Calculated properties

Formula; Space group; Case; Method; Remark; Result
amorphous Ga-Zn oxide (Ga:Zn = 1:1); -; "O atom (bonded to 2 Ga and 1 Zn; 3.67 Å from the defect) at interstitial H (charge +1; as a hydroxyl; nearest metals Ga at 2.4 Å, Zn at 2.5 Å, Ga at 2.6 Å, Zn at 3.1 Å and Zn at 3.1 Å)"; HSE06 on r2SCAN geometries; "such values missed their lab check; a learned potential made the glass; includes a lasting rearrangement of the glass"; ¹⁷O quadrupolar coupling constant C_Q 5.73 MHz
molybdenum; Im-3m; Re_Mo at a ⟨100⟩-type edge dislocation, Burgers vector ⟨100⟩, line along ⟨011⟩, glide plane (011), one defect per 8.9 Å of line; GGA-PBEsol; the same calculation in r2SCAN missed its lab check in other metals; defect–dislocation binding energy, positive for attraction 0.46 eV
tetragonal lead titanate; P4mm; point defect Pd_{Ti}; HSE; -; "nearest-neighbor Pd-O distance (charge state -3) 2.02 angstrom; distance of the Pd atom from the lattice site, charge -3 1.00 angstrom; nearest-neighbor Pd-O distance (charge state -4) 2.00 angstrom; distance of the Pd atom from the lattice site, charge -4 1.07 angstrom"
non-crystalline GaF3; -; ligand transfer F* + SiHCl(CH3)2 → Cl* + SiHF(CH3)2, which hands Cl to a top Ga atom (originally bonded to 5 F), 1.39 nm² cell; rev-vdW-DF2//r2SCAN+rVV10; "not checked against measurements; one site of one small amorphous model"; "E_ads of the reactant prior to reaction (more negative = stronger binding) -0.53 eV; ΔE (separated reactants → separated products) -0.74 eV; ΔE from separated reactants to adsorbed products, prior to desorption -1.17 eV; desorption energy (E_des) of the gas-phase product 0.43 eV"
dangling bond on a silicon atom with two Si and one O nearest neighbors, in the vicinity of the HfO2/Si(001) interface; -; 0.4 Å into the Si from interface 1, the upper (001) face of Si against HfO2, total charge 0, reaction: Si-F + H2O → Si-OH + HF; HISS; "one path at one site in one model; an end point may not be fully relaxed; not checked against measurements"; "initial state (IS) energy with the noninteracting neutral passivated defect and H2O gas molecule as the reference -0.01 eV; energy of the final state with respect to the neutral passivated site alone and a free H2O molecule 0.77 eV"
HfI3 adsorbed on Hf/N-terminated HfN(100); -; -; RPBE//rev-vdW-DF2; the same calculation in rev-vdW-DF2 missed its lab check on binding energies; "ΔG of adsorption at 200 °C and a pressure of 10 Pa, harmonic adsorbate model -1.41 eV; ΔG of adsorption at 300 °C and a pressure of 10 Pa, harmonic adsorbate model -1.12 eV; ΔG of adsorption at 400 °C and a pressure of 10 Pa, harmonic adsorbate model -0.83 eV"
SiO2/Si0.75Ge0.25(001) system with the in-plane lattice parameter fixed to that of Si; -; "O atom (bonded to 2 Si at 1.65 Å with an angle of 125°; 2.5 Å from the defect's centre; 1.4 Å into the Si0.75Ge0.25 from the interface) at interstitial H (charge 0; spin moment 1 μB; 0.6 Å into the amorphous SiO2 from the interface) in a stack"; r2SCAN ΔSCF on HSE06 geometries; "atoms' shifts narrowly missed their lab check; one small model of the interface; the alloy is an ordered stand-in; the mean of any spin-split line; includes a wider rearrangement of the stack"; XPS binding-energy shift of O 1s from the same atom's defect-free value 0.30 eV
Ge(100)-(2×1), with one H on each dimer atom; -; "band of the antisymmetric Si-C stretch of CH3 bonded to Si (mixed with the rock of CH3 bonded to Si; 2 modes per cell) at the reacting site after the step Ge-H* + SiMe3(NMe2) → Ge-SiMe3* + HNMe2, 1.3 nm² cell"; r2SCAN+rVV10; "not checked against measurements; the product may have lower forms"; integrated IR absorption intensity per cell, polarised along the surface normal 0.5 km/mol
indium zinc oxide (amorphous, 1 In per 2 Zn); -; "O atom (neighbours Zn at 2.02 Å (which has 4 O), In at 2.12 Å (5 O), Zn at 2.16 Å (5 O), In at 2.19 Å (4 O); 2.85 Å from the defect) at an O vacancy (charge 0; the missing O was bonded to 2 In and 1 Zn; nearest metals Zn at 1.6 Å, In at 1.7 Å, In at 1.8 Å, In at 3.3 Å and Zn at 3.6 Å), 1 eV broadening, energy scale calibrated to ZnO's measured peak"; r2SCAN with a full core hole; "such values missed their lab check; a learned potential made the glass"; O K-edge XAS peak position (5th of 5 peaks) 545.0 eV
reaction HCl* → Cl* + H* on Al/Cu-terminated η2-CuAl(001) (axes b < c < a); -; -; harmonic transition-state theory on rev-vdW-DF2; this method missed its lab check on barriers; "log10 k_f(200 °C) in s⁻¹ 12.4; log10 k_f(300 °C) in s⁻¹ 12.3; log10 k_f(400 °C) in s⁻¹ 12.3; common logarithm of the rate constant of the back reaction in s⁻¹ per site, at 300 °C and unit coverages -1.6; log10 of the fraction of gas-phase collisions with the surface that lead to reaction at 300 °C -0.1"
bare hexagonal La2O3(0001); -; ordered monolayer of the thiol C10H5F17S (R-SH → RS* + H*, R = 1H,1H,2H,2H-perfluorodecyl, H* on a surface anion); optB88-vdW on rev-vdW-DF2 geometries; "not checked against measurements; a small difference, which magnifies errors; at one density or more, includes a rearrangement of the surface"; "ΔE per added molecule (2.49 → 2.99 molecules/nm², ΔE < 0 favorable) -1.9 eV; ΔE per added molecule (2.99 → 3.74 molecules/nm², ΔE < 0 favorable) -3.7 eV"
amorphous In2O3 (a-In2O3); -; O atom (bonded to 4 In at 2.07 to 2.41 Å), defect-free, quenched sample 7; r²SCAN; "such values missed their lab check; a learned potential made the glass"; "¹⁷O quadrupolar coupling constant C_Q -3.09 MHz; quadrupole asymmetry parameter η 0.36"
the aqueous cleavage of the Ga-N bond of GaF2(H2O)-NHGa(OH)2(H2O) (a cluster model of GaN) by F⁻; -; 3 further explicit waters, etchant at 1 mol/L, a path on which the metal first binds the new group; r2SCAN-D4/SMD//B3LYP-D4; "this method missed its lab check; includes the metal's uptake of water; the metal may hold too few waters; forms with a further bridge, which can be much lower, were left out"; "Gibbs free energy of the reactant complex relative to the separated reactants at 25 °C -20.6 kJ/mol; G_rel of the 1st TS (forming Ga–F bond, 25 °C, zero at separated reactants) -6.2 kJ/mol; free energy at 25 °C of the intermediate with the bond unbroken and a new non-aqua ligand on the metal centre, relative to the isolated reactants -27.8 kJ/mol; free energy of the second transition state (Ga–N bond breaking) relative to the isolated reactants at 25 °C 31.3 kJ/mol; relative Gibbs energy of the post-reaction complex (25 °C, separated reactants as zero) -37.7 kJ/mol"
gas-phase protolysis Pt(acac)2 + H2O2 → Pt(acac)(OOH) + Hacac; -; Hacac: acetylacetone (enol), acac: acetylacetonate; PBE0-D3(BJ)//ωB97X-D3(BJ); "the same calculation in ωB97M-V missed its lab check on activation energies; the saddle lies below the separated products; part of the path wasn't followed, so the barrier may be higher; a far lower saddle may exist"; enthalpic barrier at 298 K from infinitely separated reactants along the singlet reaction path 32.6 kJ/mol
solid Ti(C11H19N2)3(C4H6N3) (C11H19N2 has SMILES CC(C)(C)c1cc(C(C)(C)C)[n-]n1, C4H6N3 has SMILES Cc1n[n-]c(C)n1); -; molecular crystal, space group P21/c, 4 formula units per primitive cell, an ordered model of a disordered crystal; rev-vdW-DF2; -; "density 1.170 g/cm³; unique-axis lattice constant 36.167 angstrom"
α-cristobalite SiO2(101) slab with a surface concentration of 4.9 F atoms per nm²; -; "etch step (*O)SiF3 + Cl(g) → *O• + SiClF3(g) (Cl• breaking the last Si-O back bond, from the Si side; once the site has reacted with 2 HF), 1.63 nm² cell"; transition-state theory on HSE06-D3(BJ)//r2SCAN+rVV10 with a CCSD(T) cluster correction; "this method missed its lab check on barriers; semilocal DFT tends to lower or remove radicals' barriers; without the halogen atom's spin-orbit coupling"; "base-10 logarithm of the forward rate per unoccupied site in s⁻¹, from the gas at 1 Torr, 25 °C -27.6; base-10 logarithm of the forward rate per unoccupied site in s⁻¹, from the gas at 1 Torr, 250 °C -14.0; base-10 logarithm of the forward rate per unoccupied site in s⁻¹, from the gas at 1 Torr, 600 °C -6.7"
hydroxylated monoclinic HfO2(-111), with 2.3 terminal OH and 2.3 bridging OH per nm²; -; "Cl atom (bonded to Nb; Cl-Nb 2.32 Å; one of 2 alike) of intact adsorbed NbCl5, coverage 0.76 per nm²"; r2SCAN on r2SCAN+rVV10 geometries; a bond of the surface opens; "ground-state Bader charge of Cl -0.50 e; QTAIM charge of Cl in the presence of the core hole, including the hole's charge 0.09 e; increase in the adsorbate's Bader electron population with the core hole (an overestimate of the charge transfer) 0.19; highest minus lowest initial-state Cl 2p3/2 core-level shift (CLS) among like atoms 0.19 eV"
bulk Ge (Fd-3m) containing Ti_Ge defects at a site fraction of 0.781% (3.4×10²⁰ cm⁻³); -; periodic array of neutral dopants, at the undoped r2SCAN lattice, site symmetry -43m; r²SCAN; not checked against measurements; "average first-shell distance around titanium 2.516 angstrom; Ti off-centering distance 0.00 angstrom; avg. NN bond length of the replaced host atom (undoped) 2.458 angstrom"
wurtzite gallium nitride; P6_3mc; Mn_{Ga}–F_{i} complex, in its lowest form at each charge; HSE; not checked against measurements; "formation energy relative to the unstrained crystal at -1.5% hydrostatic volume strain, charge +1, Fermi energy at the valence band edge 115 meV; formation energy relative to the unstrained crystal at +1.5% hydrostatic volume strain, charge +1, Fermi energy at the valence band edge -113 meV; E_form(ε_biax = -2%) − E_form(ε_biax = 0), (001) plane, q = +1, E_F = E_V 316 meV; E_form(ε_biax = +2%) − E_form(ε_biax = 0), (001) plane, q = +1, E_F = E_V -186 meV; formation energy at -1% strain under [100] uniaxial stress relative to the unstrained crystal, charge state +1, energetically most favourable orientation, Fermi level at the valence band maximum 80 meV; formation energy at +1% strain under [100] uniaxial stress relative to the unstrained crystal, charge state +1, energetically most favourable orientation, Fermi level at the valence band maximum -23 meV"
hydroxylated α-Al2O3(0001), with 15.3 bridging OH per nm²; -; reaction O-H* + Ti(C5Me5)(OMe)3 → O-Ti(C5Me5)(OMe)2* + MeOH (first ligand exchange), 1.37 nm² cell; rev-vdW-DF2//r2SCAN+rVV10; "not checked against measurements; other bonds change too"; "reaction energy with reactants and products at infinite separation 0.08 eV; reaction energy ΔE_r before product desorption, referenced to the separated reactants -0.66 eV; desorption energy E_des of the gaseous product 0.74 eV"
reaction CH3CH2I* → CH2CH2I* + H* on Ru(0001) precovered with 2.9 TMM per nm²; -; 1.02 nm² cell, tmm: trimethylenemethane; optB88-vdW//rev-vdW-DF2; "the same calculation in rev-vdW-DF2 missed its lab check on clean surfaces' barriers; it binds differently on the clean surface; the clean surface's value is doubtful; further bonds break past the saddle"; ΔE_TS relative to the clean surface (gas-phase reference for both) 1.97 eV
amorphous InGaZnO4 with 6.9 OH per nm²; -; band of the O-H stretch of OH bonded to Ga and Ti (one mode per cell) at the reacting site after the step O-H* + TiCl4 → O-TiCl3* + HCl, 1.2 nm² cell; GGA-PBEsol; "one small patch, and a learned potential made the glass; the product may have lower forms"; ⟨d⟩ of the stretching bonds 0.979 angstrom
extra Pt atom on the surface of free-standing pentagonal monolayer PdSe2; -; -; r2SCAN+rVV10 with spin–orbit coupling; "the same atoms are lower as another defect; such values missed their lab check"; "(0/+) level relative to the valence band maximum -0.10 eV; donor ionization energy (0/+) 1.70 eV; vacuum-aligned ε(+1/0) -5.70 eV; acceptor ionization energy (-/0) 1.21 eV; (-/0) level's depth below the conduction band minimum 0.39 eV; vacuum-aligned ε(0/-1) -4.39 eV"
tetragonal (P42/nmc) HfO2 with Ca on 3.12% of the cation sites and Ta on 6.25% of the cation sites; -; stress-free, one quasi-random Hf29Ta2CaO64 cell; r²SCAN; "the same calculation in r2SCAN+rVV10 missed its lab check; the tetragonal cell is distorted, and is tetragonal only on average"; "direction-averaged clamped-strain static permittivity 28.9; smallest principal static relative permittivity, strain-clamped 24.1; intermediate principal clamped static permittivity ε^S 30.7; highest principal static k value at fixed strain 32.1"
palladium; Fm-3m; F at a vacancy trap site; RPBE on rescaled r2SCAN geometries; "not checked against measurements; run without spin, though r2SCAN would give the crystal moments"; "base-10 logarithm of the number of vacancies per host atom needed to bind half of the fluorine atoms at 100 °C -32.0; base-10 logarithm of the number of vacancies per host atom needed to bind half of the fluorine atoms at 400 °C -18.7; base-10 logarithm of the number of vacancies per host atom needed to bind half of the fluorine atoms at 800 °C -12.5"
AlN(10-10) with NH2 on every surface Al and H on every surface N, one per atom; -; "reaction N-H* + N-Hf(NH2)3* → (N)2Hf(NH2)2* + NH3 (condensation; following N-H* + HfCl4 → N-HfCl3* + HCl and then N-HfCl3* + NH3 → N-HfCl2(NH2)* + HCl and then N-HfCl2(NH2)* + NH3 → N-HfCl(NH2)2* + HCl and then N-HfCl(NH2)2* + NH3 → N-Hf(NH2)3* + HCl; the grafted Hf is bonded to one NH and one NH2 of the surface), 0.93 nm² cell"; RPBE//r2SCAN+rVV10; "not checked against measurements; the path ends above the lowest product, and the step's own rise may be far lower"; overall activation energy, largest rise from any state to a later one, with desorption included 0.94 eV
clean W(211); -; recoil ejection of W from the surface, kick along the outward normal to the W atom, which has 8 W-W bonds to the surface and is outermost, 0.98 nm² cell at 0 K, one trajectory after a recoil of 10.59 eV; r2SCAN molecular dynamics; -; "net potential-energy increase ΔE_p after 195.63 fs 9.37 eV; net potential-energy increase ΔE_p after 249.63 fs 9.56 eV"
splitting of surface-bound Si2H6 into adsorbed SiH3SiH2 and one hydrogen adatom on the silicon-terminated (110) face of Mo3Si precovered with 8.9 chlorine atoms per square nanometer; -; 1.35 nm² cell; harmonic transition-state theory on RPBE//rev-vdW-DF2; "an adsorbed state may be short-lived; the layer rearranges into a higher form than its reference, and a lower one may exist; no saddle, and the path may rise further; the reactant is unbound in this method, so this means little"; "log10 k_f(200 °C) in s⁻¹ -12.2; log10 k_f(300 °C) in s⁻¹ -8.3; log10 k_f(400 °C) in s⁻¹ -5.6"
indium gallium oxide (amorphous, 3 In per 1 Ga); -; "In atom (bonded to 4 O and 1 H; to 5 O without the defect; 1.93 Å from the defect) at an O vacancy with one H 3.7 Å away (charge -1; as H on metal; the missing O was bonded to 2 In and 1 Ga; the metals nearest to the vacant site are In at 2.0 Å, In at 2.0 Å, In at 3.4 Å, In at 3.4 Å and In at 3.5 Å)"; HSE06 on r2SCAN geometries; "such values missed their lab check, which had only other elements; a learned potential made the glass; metals trap two of the electrons, and in HSE06 such forms are almost never as stable as charge +1"; ¹¹⁵In NQCC (C_Q) -118 MHz
ZnEt2 adsorbed on bare zinc-blende ZnS(110); -; coverage 0.82 per nm², intact; r2SCAN+rVV10; -; "shortest adsorbate Zn–surface Zn bond length 2.78 angstrom; largest Zn-C bond length change, adsorbed minus free molecule 0.062 angstrom"
adsorbed acac layer on Al/Ru-terminated RuAl(110); -; 1.01 nm² cell, acac: acetylacetonate; rev-vdW-DF2; -; "Φ at 3.9 adsorbates per nm² 3.57 eV; mean Bader charge per adsorbate at 3.9 per nm² -1.30 e"
O vacancy with added 2 F near the interface of SiO2 on Si(001) (model 2); -; 5.2 Å into the amorphous SiO2 from interface 1; HSE; "one site in one model; shallow levels aren't counted"; charge state stable for all Fermi levels in the Si band gap 0.00 e